Calculated properties

amorphous InGaZnO4 with a low mass density of 5.53 g cm⁻³, O atom (bonded to 2 Ga; 3.89 Å from the defect) at interstitial H (charge -1; as H on metal; nearest metals Zn at 1.7 Å, In at 1.9 Å, Ga at 3.1 Å, Ga at 3.4 Å and Zn at 3.4 Å) by r2SCAN (remark: not checked against measurements; a learned potential made the glass; usually not the lowest form at this charge; without the cell's charged background, about 0.2 eV higher per unit of positive charge; with the core hole its sign may differ) => initial-state O 1s binding-energy shift (relative to its element's mean in the defect-free film) -0.66 eV, initial-state O 1s binding-energy shift (relative to the same atom without the defect) 0.08 eV